Relaxed structures from a DFT study of one NH3 molecule in amorphous GeSe2

They can include metastable forms, forms that only their symmetry keeps from distorting, and reference structures, such as a clean host or a free molecule. Many lattices were held, and may come from another functional. Learned potentials proposed many of the starting structures, and made any amorphous part.

A cell of the film with one added NH3 (34 Ge, 3 H, 1 N and 68 Se atoms), relaxed in r2SCAN+rVV10:
106
Lattice="14.2692 0.4928 0.2556 0.4714 14.204 0.0246 0.2429 0.0458 15.202" pbc="T T T"
Se 12.209 1.974 0.219
Ge 5.142 4.166 0.448
Se 3.01 5.206 0.473
Se 10.637 5.34 0.5
Se 6.712 5.948 0.576
Se 6.045 10.244 0.656
Ge 3.391 13.329 0.811
Se 9.466 11.46 0.878
Se 1.65 11.57 0.895
Se 1.649 1.121 1.314
Se 12.193 9.08 1.748
Ge 10.619 13.39 1.705
Ge 7.929 2.411 1.926
Se 8.758 7.932 2.27
Se 5.533 2.74 2.357
Ge 10.107 9.866 2.496
Ge 5.072 10.866 2.677
Se 8.662 14.395 2.701
Se 0.57 6.433 2.772
Se 4.359 13.088 2.995
Se 4.957 7.456 3.067
Se 12.589 13.299 3.08
Se 3.421 9.249 3.248
Se 8.896 4.054 3.263
Ge 13.098 8.321 3.804
Ge 6.552 4.787 3.93
Ge 7.042 8.395 3.852
Se 6.789 10.679 4.33
Se 3.253 4.72 4.43
Se 10.041 10.803 4.667
Ge 1.044 5.353 4.849
Se 14.117 10.202 4.82
Ge 12.238 11.628 4.753
Se 11.024 1.43 5.141
Se 11.426 7.394 5.224
Se 0.885 13.693 5.4
Se 13.62 4.248 5.583
Se 7.976 7.208 5.728
Se 6.355 3.43 5.982
Se 4.195 12.007 6.306
Se 10.236 3.171 6.537
Ge 4.098 3.889 6.511
Se 4.477 8.205 6.511
Ge 12.861 6.212 6.713
Se 0.695 6.82 6.686
Ge 13.034 14.54 6.668
Se 2.465 2.193 6.784
Se 12.073 12.374 7.008
Ge 2.046 12.524 7.126
Ge 6.679 8.273 7.382
Se 5.486 0.494 7.538
Ge 3.791 10.113 7.697
Se 1.41 10.302 7.688
Se 7.32 10.545 7.828
Se 9.454 14.058 8.283
Se 4.074 5.355 8.406
Ge 10.255 1.855 8.513
Ge 3.425 1.001 8.57
Se 11.577 5.929 8.679
Se 12.562 1.314 8.787
Ge 12.689 9.981 8.766
Se 0.551 3.776 9.155
Se 2.223 13.642 9.219
Ge 7.032 0.655 9.309
Se 6.963 7.43 9.588
Se 10.406 9.832 9.709
Ge 2.747 4.207 9.992
Ge 6.605 9.78 9.966
Se 4.257 10.212 10.027
Se 7.254 2.862 10.177
Ge 13.288 5.817 10.352
Se 13.35 11.801 10.357
Se 9.599 2.978 10.481
Se 3.783 2.146 10.623
Se 14.096 8.086 10.553
Se 6.37 13.177 10.566
Ge 11.284 11.274 11.294
Se 2.881 5.624 11.902
Se 10.083 13.206 12.047
Se 12.225 4.608 12.092
Se 7.696 10.145 12.065
Ge 7.824 12.557 12.323
Se 8.727 5.727 12.442
Se 1.548 9.592 12.506
H 4.608 7.788 12.847
Ge 13.74 8.969 12.782
Se 10.05 7.692 12.861
Se 1.095 13.656 12.875
H 5.974 8.721 13.049
Se 4.194 11.339 13.128
Se 0.837 3.061 13.326
Se 11.786 10.135 13.402
N 5.247 8.186 13.541
Se 5.126 2.876 13.708
Ge 2.987 3.983 13.658
Ge 11.792 6.298 13.717
Ge 4.771 13.764 13.681
Ge 1.889 11.602 13.757
H 5.71 7.41 14.033
Se 13.895 7.209 14.338
Se 7.158 13.46 14.362
Ge 0.499 1.078 14.629
Ge 8.785 4.912 14.672
Se 8.472 2.561 14.752
Se 11.769 14.267 14.861
Ge 4.176 9.402 14.958

A cell of the film with one added NH3 (34 Ge, 3 H, 1 N and 68 Se atoms), relaxed in r2SCAN+rVV10:
106
Lattice="14.2692 0.4928 0.2556 0.4714 14.204 0.0246 0.2429 0.0458 15.202" pbc="T T T"
Se 12.455 1.893 0.224
Se 2.825 5.301 0.193
Se 6.644 6.172 0.16
Ge 5.051 4.458 0.291
Se 10.529 5.287 0.38
H 2.724 7.652 0.538
Se 9.719 11.459 0.665
N 2.042 8.388 0.798
Se 1.459 11.729 0.75
Se 5.141 10.203 0.944
Ge 3.705 13.452 0.86
Se 1.886 1.191 1.235
H 1.402 7.942 1.484
Ge 2.888 10.003 1.527
Se 12.24 9.031 1.664
Ge 10.995 13.298 1.654
Ge 7.739 2.298 1.91
Se 8.794 8.029 2.145
Se 5.043 3.285 2.346
Ge 10.177 9.938 2.37
Se 0.245 6.057 2.681
Se 9.312 14.467 2.724
Se 8.668 4.435 3.101
Se 13.009 13.161 3.079
Se 4.686 13.401 3.083
Ge 5.05 11.064 3.194
Se 5.382 6.911 3.491
Ge 6.446 4.746 3.696
Ge 12.918 8.096 3.711
Se 2.944 10.077 3.843
Ge 7.304 8.226 3.956
Se 2.979 4.725 4.287
Se 6.941 10.543 4.476
Se 10.157 10.896 4.532
Ge 12.415 11.531 4.678
Ge 0.794 5.207 4.88
Se 14.004 9.797 4.942
Se 11.205 7.152 5.035
Se 11.092 1.251 5.07
Se 1.065 13.75 5.337
Se 13.403 4.106 5.679
Se 6.246 3.726 5.84
Se 8.195 7.299 5.976
Se 10.19 2.956 6.45
Ge 3.949 4.054 6.358
Se 4.398 12.044 6.449
Se 4.522 8.287 6.458
Se 2.532 2.189 6.642
Ge 13.184 14.488 6.582
Ge 12.605 6.126 6.68
Se 0.442 6.736 6.663
Se 12.341 12.273 6.943
Ge 2.189 12.6 7.079
Ge 6.697 8.345 7.437
Se 5.643 0.657 7.464
Se 1.438 10.397 7.574
Ge 3.808 10.12 7.756
Se 7.298 10.594 8.008
Se 3.828 5.561 8.196
Se 9.549 13.867 8.308
Ge 3.551 1.103 8.466
Ge 10.344 1.684 8.46
Se 12.663 1.222 8.719
Se 11.404 5.914 8.697
Ge 12.71 9.907 8.792
Se 0.487 3.692 9.095
Se 2.381 13.726 9.167
Ge 7.143 0.568 9.286
Se 6.84 7.398 9.605
Se 10.421 9.838 9.734
Ge 2.679 4.293 9.828
Se 7.426 2.786 10.113
Ge 6.521 9.725 10.087
Se 4.173 10.198 10.091
Ge 13.219 5.751 10.27
Se 13.435 11.711 10.387
Se 3.898 2.334 10.457
Se 9.757 2.791 10.456
Se 14.091 8.008 10.479
Se 6.404 13.194 10.626
Ge 11.355 11.228 11.333
Se 2.915 5.72 11.699
Se 12.265 4.523 12.047
Se 10.136 13.139 12.108
Se 8.815 5.676 12.217
Se 7.589 10.049 12.19
Ge 7.893 12.427 12.328
Se 10.089 7.625 12.702
Ge 13.765 8.876 12.73
Se 1.666 9.374 12.683
Se 1.298 13.661 12.779
Se 0.914 3.019 13.139
Se 4.383 11.265 13.164
Ge 3.022 4.047 13.396
Se 11.87 10.08 13.427
Ge 2.105 11.57 13.548
Ge 11.77 6.221 13.644
Ge 4.907 13.674 13.576
Se 5.157 2.981 13.669
Se 13.91 7.083 14.261
Se 7.208 13.26 14.407
Ge 0.722 1.106 14.531
Ge 8.685 4.888 14.471
Se 8.339 2.588 14.6
Se 12.139 14.152 14.793
H 1.767 8.658 15.129

A cell of the film with one added NH3 (34 Ge, 3 H, 1 N and 68 Se atoms), relaxed in r2SCAN+rVV10:
106
Lattice="14.2692 0.4928 0.2556 0.4714 14.204 0.0246 0.2429 0.0458 15.202" pbc="T T T"
Ge 5.174 4.628 0.3
Se 10.575 5.196 0.296
Se 6.829 6.274 0.307
Se 3.057 5.638 0.437
Se 5.087 10.061 0.668
Se 9.662 11.666 0.835
Se 1.43 11.567 0.94
Se 12.567 2.077 0.98
Ge 2.712 9.207 0.978
Ge 3.207 13.134 1.134
Se 2.085 1.221 1.202
Se 12.31 9.363 1.73
Ge 10.733 13.593 1.743
Ge 7.937 2.563 1.772
Se 8.934 8.079 2.116
Se 5.543 3.065 2.216
Ge 10.189 10.059 2.482
Se 0.526 6.477 2.619
Se 8.277 0.438 2.72
Ge 4.825 10.622 2.917
Se 8.814 4.35 3.111
Se 4.375 12.968 3.168
Se 12.656 13.362 3.176
Se 5.396 6.812 3.449
Se 3.079 9.187 3.486
Ge 13.087 8.366 3.72
Ge 6.555 4.728 3.846
Ge 7.32 8.211 3.849
Se 3.108 4.572 4.212
Se 6.791 10.469 4.277
Ge 0.945 5.344 4.669
Se 9.986 10.927 4.671
Ge 12.21 11.658 4.817
Se 11.376 7.282 4.954
Se 13.98 10.124 5.022
Se 11.046 1.377 5.137
Se 13.56 4.216 5.433
Se 0.986 13.703 5.408
Se 8.246 7.226 5.837
Se 6.273 3.508 5.86
Ge 3.959 3.965 6.368
Se 4.576 8.223 6.391
Se 4.358 12.014 6.436
Se 10.15 3.072 6.536
Se 0.628 6.783 6.531
Se 2.518 2.125 6.646
Ge 12.776 6.187 6.55
Ge 13.121 14.56 6.657
Se 12.187 12.405 7.075
Ge 2.165 12.54 7.145
Ge 6.756 8.246 7.35
Se 5.609 0.639 7.538
Ge 3.848 10.054 7.689
Se 1.472 10.328 7.666
Se 7.36 10.493 7.928
Se 3.942 5.472 8.198
Se 9.552 13.94 8.425
Ge 3.499 1.088 8.524
Ge 10.297 1.787 8.532
Se 11.503 5.935 8.521
Se 12.628 1.354 8.764
Ge 12.711 9.955 8.856
Se 0.538 3.735 9.002
Se 2.346 13.698 9.228
Ge 7.112 0.592 9.365
Se 6.981 7.287 9.511
Se 10.42 9.949 9.797
Ge 2.669 4.356 9.88
Ge 6.582 9.602 10.009
Se 4.235 9.986 10.014
Se 7.33 2.814 10.204
Ge 13.233 5.745 10.183
Se 3.847 2.356 10.496
Se 9.675 2.938 10.495
Se 14.025 7.989 10.459
Se 13.48 11.748 10.459
Se 6.398 13.128 10.614
Ge 11.436 11.207 11.458
Se 2.718 5.938 11.685
Se 12.284 4.48 11.941
Se 8.778 5.753 12.181
Se 7.537 9.95 12.173
Ge 7.839 12.313 12.322
Se 10.099 13.055 12.323
H 4.4 0.266 12.36
Se 10.172 7.644 12.701
Ge 14.018 8.709 12.791
Se 3.85 11.336 12.844
Se 1.922 8.866 12.865
H 2.852 0.296 12.987
Se 0.899 13.995 13.035
N 3.861 0.306 13.234
Se 1.019 3.215 13.342
Se 12.062 9.954 13.431
Se 5.166 3.421 13.528
Ge 1.399 11.402 13.534
Ge 2.972 4.461 13.572
Ge 11.813 6.157 13.57
H 4.089 1.189 13.709
Ge 4.783 12.84 14.306
Ge 8.728 5.005 14.422
Se 13.836 6.993 14.386
Se 7.136 13.145 14.445
Se 8.305 2.655 14.605
Ge 0.622 1.281 14.727
Se 11.43 0.585 15.054

A cell of the film with one added NH3 (34 Ge, 3 H, 1 N and 68 Se atoms), relaxed in r2SCAN+rVV10:
106
Lattice="14.2692 0.4928 0.2556 0.4714 14.204 0.0246 0.2429 0.0458 15.202" pbc="T T T"
Ge 5.159 4.453 0.388
Se 10.585 5.556 0.428
Se 6.674 6.25 0.362
Se 2.957 5.288 0.509
Se 5.391 10.241 0.849
Ge 3.142 9.137 0.905
Se 1.645 11.351 0.853
Ge 3.422 13.19 0.941
Se 9.361 11.71 1.021
Se 1.392 0.826 1.39
Se 12.146 9.325 1.765
Ge 10.611 13.593 1.812
Ge 8.038 2.728 1.988
H 11.82 3.243 2.015
Se 8.765 8.12 2.263
Se 5.608 3.099 2.397
Ge 10.057 10.073 2.573
Se 0.417 6.454 2.711
Se 8.297 0.562 2.857
N 11.457 3.688 2.858
H 11.878 4.614 2.93
Ge 4.846 10.796 3.03
Se 4.232 13.092 3.209
Se 12.58 13.37 3.164
Se 8.819 4.502 3.38
Se 3.095 9.283 3.423
Se 5.268 6.912 3.574
H 11.784 3.149 3.66
Ge 13.005 8.411 3.77
Ge 6.51 4.877 3.982
Ge 7.176 8.315 4.003
Se 3.048 4.637 4.364
Se 6.708 10.568 4.522
Ge 0.896 5.419 4.81
Se 9.959 10.945 4.769
Ge 12.172 11.706 4.851
Se 13.977 10.199 4.965
Se 11.329 7.351 5.088
Se 10.942 1.361 5.317
Se 0.901 13.769 5.446
Se 13.55 4.301 5.718
Se 6.203 3.652 6.003
Se 8.14 7.317 5.97
Se 4.275 12.077 6.436
Ge 3.899 4.036 6.524
Se 0.602 6.928 6.621
Se 4.463 8.277 6.562
Se 10.162 3.146 6.656
Ge 12.751 6.324 6.713
Se 2.424 2.224 6.818
Ge 13.079 14.567 6.782
Se 12.132 12.403 7.126
Ge 2.098 12.604 7.16
Ge 6.658 8.352 7.483
Se 5.536 0.717 7.573
Se 1.406 10.398 7.694
Ge 3.79 10.167 7.798
Se 7.265 10.612 7.992
Se 3.929 5.498 8.403
Se 9.474 14.044 8.384
Ge 3.449 1.102 8.617
Ge 10.274 1.837 8.638
Se 11.498 6.102 8.7
Ge 12.686 10.002 8.838
Se 12.6 1.372 8.881
Se 0.5 3.863 9.157
Se 2.276 13.715 9.261
Ge 7.054 0.679 9.387
Se 6.847 7.462 9.674
Se 10.383 9.919 9.75
Ge 2.68 4.301 10.04
Ge 6.52 9.804 10.116
Se 4.185 10.298 10.131
Se 7.313 2.89 10.26
Ge 13.246 5.915 10.348
Se 13.352 11.861 10.395
Se 9.647 2.941 10.619
Se 14.093 8.16 10.585
Se 6.325 13.249 10.628
Se 3.78 2.272 10.652
Ge 11.276 11.357 11.328
Se 2.901 5.703 11.943
Se 12.283 4.703 12.127
Se 10.029 13.244 12.102
Se 7.557 10.152 12.232
Se 8.795 5.852 12.306
Ge 7.777 12.543 12.376
Se 1.654 9.541 12.491
Se 10.084 7.825 12.758
Ge 13.788 9.07 12.821
Se 0.942 13.49 12.878
Se 4.324 11.432 13.132
Se 0.918 3.012 13.318
Se 11.821 10.228 13.431
Ge 3 4.05 13.687
Ge 11.806 6.452 13.671
Ge 2.051 11.549 13.685
Se 5.149 2.963 13.812
Ge 4.71 13.786 13.761
Se 13.895 7.314 14.387
Se 7.11 13.472 14.411
Ge 0.52 0.98 14.546
Ge 8.752 5.145 14.567
Se 8.521 2.779 14.826
Se 11.705 14.303 14.891
Se 12.454 2.093 15.03

A cell of the film with one added NH3 (34 Ge, 3 H, 1 N and 68 Se atoms), relaxed in r2SCAN+rVV10:
106
Lattice="14.2692 0.4928 0.2556 0.4714 14.204 0.0246 0.2429 0.0458 15.202" pbc="T T T"
Ge 5.166 4.455 0.218
Se 6.737 6.2 0.204
Se 2.979 5.308 0.342
Se 10.612 5.371 0.311
Se 5.454 10.215 0.698
Ge 3.21 9.111 0.776
Se 1.664 11.307 0.84
Se 9.448 11.598 0.824
Ge 3.419 13.166 0.885
Se 1.464 0.82 1.414
Se 12.337 9.315 1.603
Ge 10.602 13.546 1.594
Ge 7.913 2.545 1.749
Se 8.927 8.051 2.146
Se 5.542 3.062 2.231
Ge 10.237 10.015 2.379
Se 8.202 0.401 2.636
Se 0.69 6.679 2.653
Ge 4.975 10.768 2.893
Se 12.606 13.548 2.925
Se 8.806 4.318 3.068
Se 4.293 13.033 3.123
Se 3.304 9.142 3.309
Se 5.403 6.921 3.454
Ge 13.36 8.715 3.672
Ge 6.547 4.785 3.815
Ge 7.319 8.337 3.849
Se 3.191 4.666 4.277
Se 6.846 10.587 4.369
Se 14.431 10.687 4.396
Se 10.174 10.984 4.534
Ge 12.372 11.836 4.601
H 10.944 5.193 4.703
Ge 1.083 5.587 4.754
Se 10.939 1.324 5.116
Se 13.733 4.385 5.264
Se 11.72 8.084 5.253
Se 0.933 13.797 5.324
N 10.858 5.248 5.719
Se 6.313 3.544 5.837
H 9.998 5.761 5.931
Se 8.28 7.492 5.877
H 10.732 4.296 6.097
Se 4.252 11.998 6.338
Ge 4.023 3.994 6.411
Ge 12.672 6.198 6.429
Se 4.518 8.23 6.45
Se 0.68 6.871 6.628
Ge 13.073 14.55 6.598
Se 2.571 2.156 6.656
Se 9.544 2.489 6.685
Se 12.239 12.352 6.929
Ge 2.075 12.553 7.049
Ge 6.699 8.388 7.384
Se 5.657 0.571 7.488
Se 1.362 10.348 7.569
Ge 3.741 10.088 7.689
Se 7.225 10.644 7.97
Se 4.109 5.383 8.328
Ge 3.547 1.018 8.48
Se 11.632 5.896 8.575
Se 9.525 13.555 8.597
Se 12.614 1.347 8.699
Ge 10.254 1.408 8.674
Ge 12.654 9.911 8.782
Se 0.61 3.789 9.003
Se 2.319 13.688 9.131
Ge 7.085 0.391 9.37
Se 6.913 7.425 9.54
Se 10.352 9.788 9.695
Ge 2.772 4.204 9.909
Ge 6.47 9.734 10.049
Se 4.117 10.134 10.026
Se 7.379 2.614 10.219
Ge 13.353 5.834 10.205
Se 13.252 11.831 10.299
Se 3.851 2.168 10.536
Se 14.151 8.101 10.48
Se 9.713 2.649 10.591
Se 6.224 13.113 10.649
Ge 11.226 11.233 11.284
Se 2.917 5.623 11.802
Se 12.357 4.586 11.956
Se 8.858 5.684 12.155
Se 7.478 10.006 12.19
Se 9.963 13.05 12.23
Se 1.619 9.526 12.437
Ge 7.693 12.392 12.387
Se 10.127 7.66 12.652
Ge 13.799 8.955 12.731
Se 0.903 13.507 12.922
Se 4.243 11.442 13.039
Se 0.902 2.96 13.302
Se 11.821 10.081 13.351
Ge 11.859 6.278 13.547
Ge 2.997 3.994 13.566
Se 5.152 2.917 13.689
Ge 1.992 11.524 13.667
Ge 4.664 13.776 13.715
Se 13.933 7.173 14.265
Ge 8.775 5.019 14.419
Se 7.049 13.396 14.39
Ge 0.51 0.976 14.612
Se 8.427 2.663 14.602
Se 11.694 14.436 14.742
Se 12.481 2.114 15.322

A cell of the film with one added NH3 (34 Ge, 3 H, 1 N and 68 Se atoms), relaxed in r2SCAN+rVV10:
106
Lattice="14.7423 -0.069 0.022 -0.0664 14.4732 -0.4924 0.0221 -0.4959 14.7514" pbc="T T T"
Se 14.491 9.931 -0.304
Se 4.938 13.471 -0.062
Se 5.682 2.857 0.25
Se 2.618 5.516 0.385
Se 10.659 1.828 0.742
Se 6.241 6.389 0.703
Ge 6.995 12.556 0.659
Se 3.585 9.736 0.758
Se 2.423 1.672 1.138
Se 10.124 5.916 1.204
Ge 1.364 10.362 1.351
Ge 4.719 1.11 1.549
Se 1.601 12.696 1.791
Ge 4.23 6.157 1.972
Se 6.497 10.649 2.03
Ge 10.326 3.74 2.13
Se 8.441 13.723 2.143
Ge 7.962 5.729 2.218
Se 12.866 11.601 2.612
Ge 3.387 8.366 2.703
H 4.336 12.294 2.822
Se 8.136 3.532 3.08
Se 1.072 8.844 3.154
Ge 14.515 13.134 3.237
Se 13.96 0.909 3.362
Se 9.884 10.223 3.381
Ge 8.086 11.724 3.39
Se 12.27 3.809 3.488
Se 5.384 1.122 3.777
Se 4.685 4.797 3.836
Se 7.885 7.468 3.784
N 4.096 12.565 3.781
H 3.455 11.863 4.157
Se 11.83 7.695 4.396
Ge 11.364 11.716 4.431
H 4.949 12.549 4.351
Ge 3.266 0.03 4.458
Se 4.698 8.863 4.635
Se 10.581 13.965 4.677
Ge 11.835 5.452 5.133
Ge 4.811 6.59 5.41
Se 7.265 11.97 5.607
Se 0.176 13.302 5.56
Ge 14.478 1.086 5.683
Se 1.521 2.684 5.881
Ge 8.448 6.705 5.936
Ge 8.739 13.735 6.215
Se 13.857 5.517 6.323
Se 7.598 1.32 6.38
Se 9.896 4.855 6.361
Se 3.588 14.181 6.376
Ge 11.282 8.713 6.497
Se 12.164 10.926 6.518
Se 2.881 6.132 6.642
Se 8.974 8.773 6.935
Se 6.453 6.046 7.034
Se 12.659 1.749 7.061
Ge 5.564 0.789 7.647
Ge 13.718 3.725 7.838
Se 1.267 3.273 8.216
Se 9.809 13.349 8.326
Se 12.4 8.126 8.511
Se 4.738 2.85 8.647
Ge 3.303 7.347 8.644
Se 4.995 9.045 8.578
Se 6.142 13.563 8.622
Se 1.098 8.167 8.7
Se 2.577 11.982 9.172
Se 8.517 2.423 9.403
Se 9.123 6.034 9.63
Ge 11.492 6.27 9.704
Ge 8.186 0.125 9.921
Se 12.596 4.186 9.875
Ge 4.025 10.439 10.242
Se 3.803 5.914 10.424
Se 8.909 9.785 10.49
Ge 1.523 5.025 10.669
Se 0.266 0.106 10.76
Ge 4.408 2.399 10.969
Ge 0.962 8.584 11.024
Se 14.101 10.292 10.998
Ge 2.211 13.515 10.956
Se 5.685 11.756 11.324
Ge 9.416 7.648 11.376
Ge 8.038 2.604 11.7
Se 11.719 1.003 11.781
Se 11.684 7.2 11.901
Se 4.324 0.239 11.982
Se 6.012 3.807 12.04
Se 3.023 9.235 12.009
Se 2.366 3.057 12.145
Ge 7.267 10.236 12.135
Se 0.362 6.627 12.191
Se 8.063 0.295 12.301
Ge 13.746 0.314 12.796
Se 6.228 8.233 12.822
Se 9.454 4.023 12.932
Ge 14.699 11.337 13.016
Se 1.994 12.628 13.136
Se 8.304 7.308 13.425
Ge 11.176 2.533 13.502
Se 13.026 12.892 13.612
Se 8.539 11.46 13.698
Se 13.157 3.84 13.753
Se 14.393 1.977 14.45
Ge 3.421 2.858 14.5

A cell of the film with one added NH3 (34 Ge, 3 H, 1 N and 68 Se atoms), relaxed in r2SCAN+rVV10:
106
Lattice="14.7423 -0.069 0.022 -0.0664 14.4732 -0.4924 0.0221 -0.4959 14.7514" pbc="T T T"
Se 14.689 9.97 -0.3
Se 4.864 13.493 -0.088
Se 5.585 2.832 0.07
Se 2.647 5.575 0.305
Se 6.302 6.302 0.663
Se 3.728 9.708 0.728
Ge 6.871 12.621 0.802
Se 10.622 1.784 0.869
Se 2.311 1.703 1.037
Se 10.169 5.837 1.229
Ge 4.606 1.137 1.444
Ge 1.539 10.405 1.388
Ge 4.293 6.142 1.928
Ge 10.321 3.696 2.246
Ge 7.995 5.717 2.236
Se 1.981 12.63 2.16
Se 8.339 13.834 2.23
Se 6.356 10.797 2.256
Ge 3.473 8.347 2.662
Se 13.099 11.484 2.663
Se 1.147 8.718 3.032
Se 8.118 3.55 3.172
Se 9.945 10.337 3.246
Ge -0.036 13.133 3.301
Se 13.975 0.783 3.411
Ge 8.106 11.8 3.463
Se 12.259 3.726 3.614
Se 5.209 1.334 3.674
Se 4.687 4.785 3.811
Se 7.934 7.483 3.771
Se 11.843 7.643 4.406
Ge 11.48 11.713 4.375
Ge 3.013 0.556 4.495
Se 4.706 8.868 4.641
Se 10.802 13.993 4.681
Ge 11.865 5.423 5.213
Ge 4.825 6.598 5.368
Ge 14.705 1.103 5.678
Se 7.515 11.962 5.739
Se 0.229 13.306 5.657
Se 1.898 2.47 5.771
Se 4.05 13.775 5.829
Ge 8.45 6.7 5.93
Ge 8.974 13.747 6.219
Se 7.784 1.303 6.345
Se 13.936 5.444 6.365
Se 9.921 4.886 6.458
Ge 11.272 8.702 6.479
Se 12.155 10.908 6.515
Se 2.898 6.097 6.61
Se 8.965 8.78 6.906
Se 6.451 6.012 6.996
Se 13.014 1.702 7.253
Ge 5.705 0.614 7.43
Ge 13.736 3.811 8.034
H 2.941 0.077 8.427
Se 4.678 2.639 8.4
Se 9.924 13.447 8.402
H 1.326 -0.108 8.477
Se 12.364 8.048 8.499
Ge 3.259 7.389 8.552
Se 1.078 8.254 8.61
Se 5.015 9.002 8.636
Se 6.165 13.515 8.589
Se 1.264 3.819 8.774
N 2.117 0.254 9.018
H 1.976 1.269 9.082
Se 2.534 11.787 9.051
Se 8.459 2.452 9.36
Se 8.958 6.138 9.706
Ge 11.329 6.28 9.714
Se 12.185 4.078 9.794
Ge 8.181 0.145 9.878
Ge 3.958 10.375 10.285
Se 3.814 5.961 10.373
Ge 2.041 13.645 10.498
Se 8.851 9.902 10.569
Ge 4.448 2.349 10.768
Ge 1.672 5.072 10.793
Se 14.596 -0.077 10.856
Ge 0.885 8.62 10.934
Se 13.975 10.252 11.066
Ge 9.354 7.755 11.428
Se 5.552 11.757 11.372
Ge 7.982 2.613 11.657
Se 4.15 0.244 11.818
Se 5.934 3.827 11.879
Se 0.174 6.522 11.933
Se 11.607 7.216 11.901
Se 11.497 0.842 11.989
Se 2.338 2.985 12.004
Se 2.911 9.154 12.029
Se 7.92 0.308 12.247
Ge 7.194 10.311 12.223
Se 2.013 12.71 12.843
Se 6.212 8.267 12.89
Ge 13.577 0.225 12.96
Se 9.304 3.981 13.042
Ge 0.052 11.444 12.984
Se 8.31 7.411 13.502
Ge 11.033 2.482 13.611
Se 13.007 3.811 13.727
Se 8.424 11.513 13.831
Se 13.101 12.81 13.851
Ge 3.337 2.893 14.447
Se 14.308 2 14.45

A cell of the film with one added NH3 (34 Ge, 3 H, 1 N and 68 Se atoms), relaxed in r2SCAN+rVV10:
106
Lattice="14.7423 -0.069 0.022 -0.0664 14.4732 -0.4924 0.0221 -0.4959 14.7514" pbc="T T T"
Se 14.593 9.948 -0.255
Se 4.905 13.524 -0.085
Se 5.644 2.863 0.175
Se 2.707 5.583 0.191
Se 6.197 6.375 0.748
Se 10.653 1.839 0.759
Se 3.637 9.638 0.767
Ge 6.869 12.578 0.817
Se 2.353 1.737 1.082
Se 10.1 5.911 1.175
Ge 1.484 10.431 1.413
Ge 4.646 1.146 1.506
Ge 4.156 6.1 2.015
Ge 10.328 3.761 2.143
Se 1.927 12.671 2.127
Ge 7.941 5.743 2.232
Se 8.333 13.793 2.238
Se 6.305 10.769 2.266
Se 13.027 11.566 2.625
H 0.74 5.779 2.735
Ge 3.335 8.299 2.729
Se 8.153 3.552 3.113
Se 1.039 8.83 3.115
H 1.63 4.481 3.197
N 1.521 5.49 3.324
Se 9.915 10.325 3.279
Ge 14.655 13.117 3.313
Se 13.944 0.841 3.401
Se 12.285 3.806 3.507
Ge 8.055 11.766 3.48
Se 5.233 1.243 3.745
Se 4.828 4.728 3.824
Se 7.937 7.497 3.79
H 1.22 5.609 4.293
Se 11.868 7.675 4.396
Ge 11.436 11.749 4.368
Ge 2.992 0.54 4.519
Se 4.642 8.816 4.662
Se 10.706 14.012 4.684
Ge 11.88 5.444 5.171
Ge 4.855 6.546 5.375
Se 0.22 13.343 5.636
Ge 14.689 1.139 5.67
Se 1.881 2.514 5.732
Se 7.429 11.936 5.743
Ge 8.48 6.712 5.934
Se 3.848 13.752 5.926
Ge 8.875 13.733 6.217
Se 7.631 1.255 6.375
Se 9.944 4.881 6.414
Se 13.932 5.49 6.363
Ge 11.3 8.737 6.468
Se 12.177 10.944 6.486
Se 2.967 5.995 6.665
Se 8.997 8.793 6.912
Se 6.489 6.026 7.017
Se 12.967 1.765 7.197
Ge 5.558 0.533 7.494
Ge 13.751 3.832 8.018
Se 9.867 13.416 8.376
Se 4.514 2.532 8.463
Se 12.402 8.094 8.486
Ge 3.302 7.368 8.557
Se 1.137 8.28 8.568
Se 5.04 9.011 8.612
Se 6.104 13.472 8.661
Se 1.262 3.732 8.777
Se 2.588 11.956 9.156
Se 8.374 2.418 9.316
Se 8.992 6.136 9.636
Ge 11.359 6.322 9.687
Se 12.204 4.12 9.776
Ge 8.143 0.115 9.874
Ge 4.002 10.397 10.258
Se 3.822 5.964 10.405
Se 8.826 9.87 10.583
Se 0.223 0.026 10.742
Ge 4.421 2.293 10.823
Ge 1.677 5.045 10.753
Ge 0.925 8.602 10.893
Se 14.026 10.255 11.013
Ge 2.176 13.466 10.951
Ge 9.324 7.711 11.404
Se 5.582 11.732 11.419
Ge 8.008 2.591 11.633
Se 11.671 0.965 11.786
Se 5.948 3.772 11.906
Se 0.177 6.522 11.88
Se 11.587 7.228 11.893
Se 4.243 0.249 12.032
Se 2.351 2.978 12.034
Se 2.932 9.183 11.996
Se 8.033 0.29 12.253
Ge 7.186 10.244 12.255
Ge 13.715 0.293 12.779
Se 6.157 8.202 12.841
Se 9.409 4.003 12.894
Ge 14.703 11.305 13.023
Se 2.004 12.574 13.13
Se 8.228 7.271 13.437
Ge 11.131 2.514 13.497
Se 13.042 12.876 13.624
Se 13.109 3.836 13.703
Se 8.425 11.422 13.87
Se 14.366 1.988 14.401
Ge 3.403 2.886 14.444
